| formula | symmetry | case | method | remark | result |
|---|---|---|---|---|---|
| hexagonal InGaN2 | P-6m2 | - | DFT (PBE) | - | density of states within about 0.2 eV of the Fermi level 0.011 states/eV per atom |
| rhombohedral vanadium(III) oxide | - | sheared by +3% between the [11-20] and [1-100] axes | DFT (PBEsol) | doubtful | density of states within about 0.2 eV of the Fermi level 0.316 states/eV per atom; spin polarisation near the Fermi level 20.47 % |
| trigonal Pt4FeAl3 | P3m1 | - | DFT (PBEsol) | - | density of states within about 0.2 eV of the Fermi level 0.529 states/eV per atom; spin polarisation near the Fermi level -16.72 %; largest spin moment on one atom 2.378 μB |
| orthorhombic NiCuO4 | Amm2 | - | DFT-LDA | - | density of states within about 0.2 eV of the Fermi level 0.529 states/eV per atom |
| monoclinic WMo2Pt6 | C2/m | -1.6% uniaxial deformation along [001] | DFT (PBEsol) | - | density of states within about 0.2 eV of the Fermi level 0.549 states/eV per atom; energy relative to the unstrained cell 6.236 meV/atom; uniaxial stress, positive in tension -8.256 GPa |
| half-Heusler MgCuBi | F-43m | - | DFT (r2SCAN) | - | density of states within about 0.2 eV of the Fermi level 0.155 states/eV per atom; mean Fermi velocity 7.434 10⁵ m/s |
| cubic VNiP | F-43m | sheared by +2.4% between the [001] and [110] axes | DFT (PBEsol) | - | density of states within about 0.2 eV of the Fermi level 0.874 states/eV per atom; mean Fermi velocity 1.807 10⁵ m/s; spin polarisation near the Fermi level 57.56 %; largest spin moment on one atom 1.307 μB; energy relative to the unstrained cell 1.026 meV/atom; shear stress 1.077 GPa |
| PdNiSi | P3m1 | - | optB88-vdW | doubtful: it relaxed to a cell whose proportions differ from the given one's by over 8% | density of states within about 0.2 eV of the Fermi level 0.418 states/eV per atom |
| TaWS3Se | - | two-dimensional structure, uniaxially strained in-plane by +2%, normal to a shortest lattice vector, remaining dimensions unchanged | RPBE | - | density of states within about 0.2 eV of the Fermi level 0.462 states/eV per atom |
| tetragonal HfMoS4 | P-4m2 | - | DFT (PBE) | - | density of states within about 0.2 eV of the Fermi level 0.174 states/eV per atom; spin polarisation near the Fermi level 32.31 %; largest spin moment on one atom 1.701 μB |
| hexagonal NbTiN2 | P-6m2 | - | rSCAN | - | density of states within about 0.2 eV of the Fermi level 0.456 states/eV per atom; mean Fermi velocity 3.647 10⁵ m/s |
| HfNbN2 | I41/amd | on the lattice of TiNbN2 | DFT (PBE) | - | density of states within about 0.2 eV of the Fermi level 0.392 states/eV per atom |
| orthorhombic IrCo2Ni | Pmmm | sheared by +1.2% between the [010] and [001] axes | DFT (PBE) | not the ground state | density of states within about 0.2 eV of the Fermi level 1.560 states/eV per atom; mean Fermi velocity 2.362 10⁵ m/s; spin polarisation near the Fermi level -27.20 %; largest spin moment on one atom 1.550 μB; energy relative to the unstrained cell 0.807 meV/atom; shear stress 1.800 GPa |
| MgCuO2 | P4mm | - | DFT-LDA | - | density of states within about 0.2 eV of the Fermi level 0.178 states/eV per atom; mean Fermi velocity 6.433 10⁵ m/s |
| orthorhombic InCuSn2 | Pmma | - | RPBE | - | density of states within about 0.2 eV of the Fermi level 0.433 states/eV per atom |
| TiCoCuAl | Pmmm | on the lattice of TiCoPtAl | DFT (PBE) | - | density of states within about 0.2 eV of the Fermi level 0.935 states/eV per atom; mean Fermi velocity 2.864 10⁵ m/s; largest spin moment on one atom 0.002 μB |
| cubic GaSe (gallium(II) selenide) | Fm-3m | - | RPBE+D3 | - | density of states within about 0.2 eV of the Fermi level 0.433 states/eV per atom; mean Fermi velocity 9.347 10⁵ m/s; energy relative to the P63mc structure 186.1 meV/atom |
| W2CoPt | Pmm2 | at 2 GPa | optB86b-vdW | - | density of states within about 0.2 eV of the Fermi level 0.581 states/eV per atom; mean Fermi velocity 4.443 10⁵ m/s |
| TaN | P-62m | - | WC | - | density of states within about 0.2 eV of the Fermi level 0.093 states/eV per atom |
| ScSb | Fm-3m | on the lattice of ScBi | DFT (PBEsol) | - | density of states within about 0.2 eV of the Fermi level 0.187 states/eV per atom; mean Fermi velocity 6.044 10⁵ m/s |
| L11 NiCu | - | ε_biax = +2% in the (0001) plane | TPSS | doubtful | density of states within about 0.2 eV of the Fermi level 0.857 states/eV per atom; spin polarisation near the Fermi level -23.90 % |
| rhombohedral NbS2 (niobium disulphide) | R-3m | - | rev-vdW-DF2 | - | density of states within about 0.2 eV of the Fermi level 0.593 states/eV per atom; mean Fermi velocity 4.395 10⁵ m/s |
| SnReS4 | P3m1 | at 0.5 GPa | vdW-DF2 | - | density of states within about 0.2 eV of the Fermi level 0.433 states/eV per atom; spin polarisation near the Fermi level 69.71 %; largest spin moment on one atom 0.741 μB |
| monoclinic Nb2W5 | C2/m | +2% strain along [100], no Poisson relaxation | DFT (PBE) | - | density of states within about 0.2 eV of the Fermi level 0.433 states/eV per atom |